Simulation summary

With optB88-vdW//rev-vdW-DF2, we obtain for the reaction SiH2Br* → SiH2* + Br* on Mo(110) (remark: not checked against measurements) a reaction energy (each species adsorbed separately) of -1.19 eV.
Calculations on the reaction O-[C3H9Si]* + Ru(EtCp)2 → O-Ru(EtCp)* + [C3H9Si]EtCp (Ru(EtCp)2 = bis(ethylcyclopentadienyl)ruthenium) at a full inhibitor layer of (dimethylamino)trimethylsilane (bound by SiMe3(NMe2) + H* → SiC3H9* + C2H7N; 0.7 per nm²) on methylated amorphous SiO₂ as a model for SiOCH, with 2.8 Si–CH₃ nm⁻² and 1.4 OH nm⁻² (cell footprint 1.45 nm²) with HSE06-D3(BJ)//r2SCAN+rVV10 (remark: not checked against measurements; one patch of a glass that a learned potential made; the slab may have a lower form) yield a reaction energy (from the separated reactants to the adsorbed products) of 2.61 eV and a reaction energy (from the separated reactants to the separated products) of 3.61 eV.
Calculations on BO* → B* + O* on Ru(0001) with optB88-vdW//rev-vdW-DF2 (remark: not checked against measurements) yield a reaction energy (each species adsorbed separately) of 0.42 eV.
With optB88-vdW//r2SCAN+rVV10, we obtain for the reaction [C2H5O]* + Mo(PhEt)2 → [C2H5O]Mo(PhEt)* + PhEt (Mo(PhEt)2 = bis(ethylbenzene)molybdenum) at a full inhibitor layer of ethanol (bound by EtOH → C2H5O* + ½ H2; 6.7 per nm²), less one molecule per cell, on bare TiN(100) (1.78 nm² cell) (remark: not checked against measurements; the separated products may be too high) a reaction energy (from the separated reactants to the separated products) of 1.40 eV.
With r2SCAN+rVV10, we obtain for the etch step F2(g) → F (on a further H) + F (on a further N), with the surface's N-H parted, which frees HF (the first reaction of F2 near the Si-N back bond of (*N)SiF3; once the site has reacted with 2 HF) on amorphous Si3N4 with 4.3 F and 4.3 NH per nm² (at a site with one Si that starts bonded to F at 1.57, F at 1.58, F at 1.58 and N at 1.67 Å, 1.16 nm² cell) (remark: not checked against measurements; its edge-sharing tetrahedra may be unusually reactive; one patch of a glass that a learned potential made; one site of one small amorphous model; the surface is metastable, as it has a lower form) a reaction energy (from the separated reactants to the product) of -1.56 eV.
With rev-vdW-DF2, we obtain for NO* → N* + O* on Ir(211) (remark: not checked against measurements) a reaction energy (each species adsorbed separately) of -1.29 eV.
With r2SCAN+rVV10//rev-vdW-DF2, we obtain for the reaction SiH3CH3* → SiH2CH3* + H* on Si-terminated ZrSi2(021) (axes c < a < b) (remark: not checked against measurements) a reaction energy (each species adsorbed separately) of -1.53 eV.
Calculations on the reaction [C5H7O2]* + HfCp2Cl2 → Cl* + [C5H7O2]Hf(C5H5)2Cl* (HfCp2Cl2 = dichlorobis(cyclopentadienyl)hafnium) at a full inhibitor layer of acetylacetone (enol) (bound by Hacac + OH* → C5H7O2* + H2O; 3.3 per nm²) on non-crystalline HfO₂ with 6.7 surface OH groups per square nanometer (cell footprint 1.19 nm²) with ωB97M-V//r2SCAN+rVV10 (remark: not checked against measurements; one patch of a glass that a learned potential made) yield a reaction energy (from the separated reactants to the adsorbed products) of -0.08 eV.